{"formula": "decomposition of surface-bound SiH2OC(CH3)(CHC(CH3)(O)) to adsorbed acetylacetonate and adsorbed SiH2 on molybdenum (110)", "case": "acac: acetylacetonate", "xc": "rev-vdW-DF2", "remark": "not checked against measurements", "ΔE_r (each adsorbed species calculated separately) [eV]": -0.62}
{"formula": "reaction Ru(cymene)(chd)* + O* → Ru(cyclo[C(C(CH3)2)CHCHC(CH3)CHCH])(chd)* + OH* on Ru(10-11)", "case": "chd: 1,3-cyclohexadiene, cymene: p-cymene", "xc": "r2SCAN+rVV10//rev-vdW-DF2", "remark": "this method puts whole depositions too far uphill", "ΔE_r (each adsorbed species calculated separately) [eV]": -2.84}
{"formula": "*SiHF2 → *SiF2 + *H on NiSi2(111) (Si-terminated)", "xc": "rev-vdW-DF2", "remark": "not checked against measurements", "ΔE_r (each adsorbed species calculated separately) [eV]": 0.22}
{"formula": "amorphous SiO2 film surface with an areal OH density of 4.1/nm²", "case": "reaction O-H* + Hf(NMe2)4 → O-Hf(NMe2)3* + HNMe2 (Hf(NMe2)4 = tetrakis(dimethylamido)hafnium) at a full inhibitor layer of trimethoxy(phenyl)silane (bound by SiPh(OMe)3 + H* → SiC8H11O2* + CH4O; 2.1 per nm²), less one molecule per cell,, 1.45 nm² surface unit cell", "xc": "optB88-vdW//r2SCAN+rVV10", "remark": "not checked against measurements; one patch of a glass that a learned potential made; the reference layer relaxed to a lower form; the slab has a lower form", "ΔE_rxn (separated reactants → adsorbed products) [eV]": -2.46, "energy of the separated products relative to the separated reactants [eV]": -1.74}
{"formula": "non-crystalline HfO2", "case": "reaction Hf-O + H2O → Hf-OH + H-O of one molecule with one Hf-O bond, 3 typical bonds, averaged", "xc": "r2SCAN+rVV10", "remark": "this method missed its lab check on reaction energies; a learned potential made the glass; the search is unsure in glasses with a metal; many such bonds gave no path; at some sites the attacked bond doesn't fully break; the search may have missed a lower form; at some sites it includes a lasting rearrangement of the glass", "net reaction energy E_rxn (reference: molecule in vacuum and empty glass matrix, negative values favorable) [eV]": 0.56}
{"formula": "CH3CH(CH3)OH(ads) → CH3CH(CH2)OH(ads) + H(ads) on the Ir(111) surface", "xc": "optB88-vdW//rev-vdW-DF2", "remark": "not checked against measurements", "ΔE_r (each adsorbed species calculated separately) [eV]": -0.14}